compound; case; method; remark; ¹¹⁵In isotropic hyperfine coupling constant [MHz]; ¹¹⁵In hyperfine interaction along the principal axis of weakest coupling [MHz]; principal value of A(¹¹⁵In) with the second-largest magnitude [MHz]; ¹¹⁵In HFCC (largest-magnitude principal component) [MHz]
a-InGaZnO4 (low density, 5.24 g/cc); "In atom (neighbours O at 2.08, 2.09, 2.10, 2.16 and 2.34 Å; nearest metal Ga at 2.99 Å; 2.96 Å from the defect) at an O vacancy holding two H (charge +1; as two H on metals; the missing O was bonded to 2 Ga and 2 Zn; nearest metals Ga at 1.8 Å, Zn at 2.1 Å, Ga at 2.7 Å, Zn at 3.0 Å and Zn at 3.6 Å)"; r²SCAN; "a learned potential made the glass; the structure isn't a minimum in HSE06; this method's Ga and In couplings were 30 to 70% too small in two measured radicals; the isotropic part lacks core polarization; this form is never the stable one in HSE06"; -40.6; -39.7; -40.2; -41.8
In-Ga-Zn oxide (amorphous, 2:1:3 metal atomic ratio); "In atom (neighbours O at 2.05, 2.14, 2.20, 2.21 and 2.32 Å; nearest metal Zn at 3.02 Å; 2.32 Å from the defect) at an O vacancy (charge +1; the missing O was bonded to 1 In, 1 Ga and 1 Zn; nearest metals Ga at 2.0 Å, Zn at 2.2 Å, In at 2.3 Å, In at 2.9 Å and Zn at 3.2 Å)"; r²SCAN; "not checked against measurements; a learned potential made the glass; this method's Ga and In couplings were 30 to 70% too small in two measured radicals; the isotropic part lacks core polarization; this form is never the stable one in HSE06"; 185; 178; 178; 199
In-Ga-Zn oxide (amorphous, 1:4:1 metal atomic ratio); "In atom (neighbours O at 2.09, 2.14, 2.15, 2.17, 2.21 and 2.27 Å; nearest metal Ga at 3.00 Å; 5.32 Å from the defect) at an O vacancy holding one H (charge 0; as H on metal; the missing O was bonded to 2 Ga and 1 Zn; nearest metals Ga at 1.8 Å, Ga at 2.0 Å, Zn at 2.1 Å, Ga at 2.9 Å and Ga at 3.6 Å)"; HSE06 on r2SCAN geometries; "not checked against measurements; a learned potential made the glass; it may ionize in a larger cell; this method's Ga and In couplings were 30 to 70% too small in two measured radicals; the isotropic part lacks core polarization; this form is never the stable one in HSE06"; 120; 118; 118; 124
amorphous In-Ga-Zn oxide (In:Ga:Zn = 3:1:2); "In atom (neighbours O at 2.08, 2.11, 2.13, 2.20 and 2.34 Å; H at 2.01 Å; nearest metal Zn at 3.12 Å; 2.01 Å from the defect) at an O vacancy holding two H (charge +1; as two H on metals; the missing O was bonded to 2 In, 1 Ga and 1 Zn; nearest metals In at 2.1 Å, In at 2.1 Å, Ga at 2.3 Å, Zn at 2.8 Å and Ga at 3.3 Å)"; r²SCAN; "a learned potential made the glass; this method's Ga and In couplings were 30 to 70% too small in two measured radicals; the isotropic part lacks core polarization; this form is never the stable one in HSE06"; -49.8; -48.0; -50.1; -51.3
amorphous In-Ga-Zn oxide (In:Ga:Zn = 4:1:1); "In atom (neighbours O at 2.06, 2.11, 2.16, 2.16 and 2.32 Å; nearest metal In at 3.08 Å; 2.2 Å from the defect) at an O vacancy (charge +1; the missing O was bonded to 3 In and 1 Zn; nearest metals In at 2.2 Å, In at 2.3 Å, Zn at 2.6 Å, In at 2.6 Å and Ga at 3.3 Å)"; r²SCAN; "not checked against measurements; a learned potential made the glass; it may ionize in a larger cell; this method's Ga and In couplings were 30 to 70% too small in two measured radicals; the isotropic part lacks core polarization; this form is never the stable one in HSE06"; 658; 636; 637; 702
In-Ga-Zn oxide (amorphous, 1:3:2 metal atomic ratio); "In atom (neighbours O at 2.10, 2.13, 2.19, 2.27 and 2.45 Å; H at 1.99 Å; nearest metal Ga at 3.00 Å; 1.99 Å from the defect) at an O vacancy holding one H (charge 0; as H on metal; the missing O was bonded to 1 In and 2 Ga; nearest metals Ga at 1.6 Å, Ga at 1.9 Å, In at 2.5 Å, Zn at 3.3 Å and In at 3.5 Å)"; HSE06 on r2SCAN geometries; "not checked against measurements; a learned potential made the glass; it may ionize in a larger cell; this method's Ga and In couplings were 30 to 70% too small in two measured radicals; the isotropic part lacks core polarization; this form is never the stable one in HSE06"; 763; 727; 728; 833
In-Ga-Zn oxide (amorphous, 3:1:1 metal atomic ratio); "In atom (neighbours O at 2.07, 2.07, 2.08, 2.24 and 2.37 Å; nearest metal Zn at 3.10 Å; 3.65 Å from the defect) at an O vacancy (charge +1; the missing O was bonded to 2 In and 1 Zn; nearest metals In at 1.5 Å, In at 2.5 Å, Zn at 2.7 Å, Ga at 3.2 Å and In at 3.5 Å)"; HSE06 on r2SCAN geometries; "not checked against measurements; a learned potential made the glass; this method's Ga and In couplings were 30 to 70% too small in two measured radicals; the isotropic part lacks core polarization; this form is never the stable one in HSE06"; 77.8; 75.5; 75.9; 82.0
indium gallium oxide (amorphous, 1 In per 1 Ga); "In atom (neighbours O at 2.04, 2.07, 2.11, 2.15 and 2.31 Å; nearest metal Ga at 3.03 Å; 5.08 Å from the defect) at an O vacancy (charge +1; the missing O was bonded to 2 In and 1 Ga; nearest metals In at 2.0 Å, In at 3.0 Å, Ga at 3.1 Å, Ga at 3.2 Å and Ga at 3.3 Å)"; HSE06 on r2SCAN geometries; "not checked against measurements; a learned potential made the glass; this method's Ga and In couplings were 30 to 70% too small in two measured radicals; the isotropic part lacks core polarization; this form is never the stable one in HSE06"; 109; 106; 107; 116